Calculated properties

TASK predicts that near-interfacial V_O with a neighboring 2 O → 2 N substitution in the a-SiO₂/a-InGaZnO₄ stack (model 2) (6.6 Å into the amorphous InGaZnO4 from interface 1) (remark: one site in one model; a metastable level in HSE06; the glass itself may hold the carrier; involves a charge at which two N have bonded as N2 or its anion; the defect moves or rebonds away from this site; includes a wider rearrangement of the stack; an unsure charge correction; the same calculation in HSE06 missed its lab check) has a (+3/+2) charge transition level above the a-InGaZnO₄ VBM of 0.72 eV.